DFT results

HgV (space group Pm3̄m) / SCAN+rVV10 (remark: not the ground state) / calculated band gap Eg: 0.00 eV
IrSn₂ (space group Fm3̄m), +1.5% biaxial strain in the (110) plane / HSE / calculated band gap Eg: 0.00 eV [measured: unstrained IrSn2 (Fm-3m): band gap = 0 eV (a metal, no gap)]
Pt₂Si₄Zr₃ (space group C2/m) / GGA-PBEsol / calculated band gap Eg: 0.00 eV
FeCoPtNi (space group Pmmm) / GGA-PBEsol / calculated band gap Eg: 0.00 eV
cadmium diarsenide (space group I4₁22), +1.6% biaxial strain in the (100) plane / GGA-PBEsol (remark: doubtful: the gap is so narrow that the bands may be crossed or inverted) / calculated band gap Eg: 0.09 eV [measured: unstrained CdAs2 (I4122): band gap = 1.0 eV (approximate value, crystalline)]
Au₂NiSn (space group P4/nmm) / HSE (remark: doubtful: it relaxed to a cell whose proportions differ from the given one's by over 8%) / calculated band gap Eg: 0.00 eV
ordered Mg₀.₃₇₅Zn₀.₆₂₅S₀.₇₅Se₀.₂₅ (space group P3m1), on the lattice of Cd3Zn5S6Se2 / vdW-DF-cx / calculated band gap Eg: 1.70 eV
AgRe₂ (space group Fmmm) / r2SCAN+rVV10 / calculated band gap Eg: 0.00 eV